DFT results

Within hybrid DFT (HSE06), GaLiSi2N4 (Pm, monoclinic) is found to have a calculated direct band gap of 3.73 eV.

Si: silicon with 1 In and 2 Si added, in charge state +2, structure e18f11 was studied in PBEsol, where its relative energy (starting structure = 0) equals 0.06 eV.

Within r²SCAN+rVV10, a (11-20)-oriented surface of YHSe (P-6m2, hexagonal) is found to have a γ_surf of 1.31 J/m2.

YRhP (P213) was studied in DFT (r2SCAN), where its calculated density equals 6.50 g/cm³, its E_coh per atom equals 5.71 eV per atom and its DOS at EF equals 0.20 per eV per atom.

Ac4Sb3 (I-43d, cubic) was studied in DFT (r2SCAN), where its magnetic moment per atom equals 0.00 Bohr magnetons per atom.

Within DFT (PBEsol), Na2O (Fm-3m, cubic) is found to have a calculated direct band gap of 1.97 eV.

Within hybrid DFT (HSE06), SrZn2O3 (Immm) is found to have a calculated direct band gap of 3.65 eV.

A (112)-oriented surface of Al2PtIr4Zr (P4/mmm, tetragonal) was studied in DFT (r2SCAN), where its γ_surf equals 2.30 J/m2.